First-principles data

formula & space group & method & n(E ⊥ c) at 589 nm & refractive index along the c axis at 589 nm \\
\hline
RbTl2Rh3F12 & R-3m & r2SCAN shifted to the HSE06 gap & 1.88 & 1.84 \\